B2GP-PLYP-D3(BJ)//ωB97X-D3(BJ) gives the gas-phase DEA reaction e⁻ + SiS → Si⁻ + S (remark: not checked against measurements) a thermodynamic threshold energy at 0 K of 4.93 eV. rev-vdW-DF2 gives the splitting of AlH(CH$_3$)$_2$Br* into AlH(CH$_3$)Br* and CH$_3$* on the Al$_3$Ti(110) surface with aluminum as the outermost layer (remark: this method puts whole depositions too far uphill) a ΔE$_r$ (each adsorbed species calculated separately) of -0.06 eV.